We ran r2SCAN shifted to the HSE06 gap on RbPaNpO6 (Imma) and found that its long-wavelength index of refraction is 1.93, its ion-clamped dielectric constant is 3.74, its optical constant n at 589 nm is 1.99, its long-wavelength refractive-index anisotropy is 0.008, its birefringence Δn at 589 nm is 0.016 and its Abbe's number is 23.

When PrNdO2Br2 (P4mm) is calculated with r2SCAN+rVV10 shifted to the HSE06 gap, the long-wavelength index of refraction is 2.08, the ion-clamped dielectric constant is 4.31, the optical constant n at 589 nm is 2.12, the long-wavelength refractive-index anisotropy is 0.051, the birefringence Δn at 589 nm is 0.053 and the Abbe's number is 35.

We ran r2SCAN+U shifted to the HSE06 gap on AgMnHF6 (P1) and found that its long-wavelength index of refraction is 2.07, its ion-clamped dielectric constant is 4.27, its optical constant n at 589 nm is 2.27, its long-wavelength refractive-index anisotropy is 0.823, its birefringence Δn at 589 nm is 1.040 and its E_onset (direct absorption, α = 1/μm) is 1.63 eV.

When CuHgSBr (Pmma) is calculated with r2SCAN+rVV10 shifted to the HSE06 gap, the long-wavelength index of refraction is 2.46, the ion-clamped dielectric constant is 6.06, the optical constant n at 589 nm is 2.76, the long-wavelength refractive-index anisotropy is 0.301, the birefringence Δn at 589 nm is 0.590 and the E_onset (direct absorption, α = 1/μm) is 2.12 eV.

We ran r2SCAN shifted to the HSE06 gap on Sr3Sc2TeO9 (P-3m1) and found that its long-wavelength index of refraction is 1.92, its ion-clamped dielectric constant is 3.67, its optical constant n at 589 nm is 1.95, its long-wavelength refractive-index anisotropy is 0.004, its birefringence Δn at 589 nm is 0.004 and its Abbe's number is 42.

We ran r2SCAN+U+rVV10 shifted to the HSE06 gap on Fe2GeI8 (C2/m) and found that its long-wavelength index of refraction is 2.45, its ion-clamped dielectric constant is 5.99, its optical constant n at 589 nm is 2.94, its long-wavelength refractive-index anisotropy is 0.261, its birefringence Δn at 589 nm is 0.633 and its E_onset (direct absorption, α = 1/μm) is 1.74 eV.

We ran r2SCAN+rVV10 shifted to the HSE06 gap on Ba3SnP3 (P21/c) and found that its long-wavelength index of refraction is 3.04, its ion-clamped dielectric constant is 9.24, its optical constant n at 589 nm is 3.37, its long-wavelength refractive-index anisotropy is 0.037, its birefringence Δn at 589 nm is 1.294 and its E_onset (direct absorption, α = 1/μm) is 1.42 eV.

We ran r2SCAN+rVV10 shifted to the HSE06 gap on Li2Nb4O11 (C2/m) and found that its long-wavelength index of refraction is 2.00, its ion-clamped dielectric constant is 4.00, its optical constant n at 589 nm is 2.05, its long-wavelength refractive-index anisotropy is 0.141, its birefringence Δn at 589 nm is 0.156 and its Abbe's number is 28.

We ran r2SCAN shifted to the HSE06 gap on Li2MgHfO4 (I-4m2) and found that its long-wavelength index of refraction is 1.84, its ion-clamped dielectric constant is 3.40, its optical constant n at 589 nm is 1.87, its long-wavelength refractive-index anisotropy is 0.063, its birefringence Δn at 589 nm is 0.067 and its Abbe's number is 51.

We ran r2SCAN+rVV10 shifted to the HSE06 gap on Sr3O2I2 (C2/m) and found that its long-wavelength index of refraction is 1.91, its ion-clamped dielectric constant is 3.63, its optical constant n at 589 nm is 1.95, its long-wavelength refractive-index anisotropy is 0.074, its birefringence Δn at 589 nm is 0.084 and its Abbe's number is 28.

We ran r2SCAN+U shifted to the HSE06 gap on Mn2Ti3Nb(PO4)6 (R3) and found that its long-wavelength index of refraction is 1.89, its ion-clamped dielectric constant is 3.58, its optical constant n at 589 nm is 1.71, its long-wavelength refractive-index anisotropy is 0.306, its birefringence Δn at 589 nm is 0.206 and its E_onset (direct absorption, α = 1/μm) is 1.35 eV.

When BaMnS3 (P63/mmc) is calculated with r2SCAN shifted to the HSE06 gap, the long-wavelength index of refraction is 3.09, the ion-clamped dielectric constant is 9.55, the optical constant n at 589 nm is 3.68, the long-wavelength refractive-index anisotropy is 0.314, the birefringence Δn at 589 nm is 0.885 and the E_onset (direct absorption, α = 1/μm) is 1.23 eV.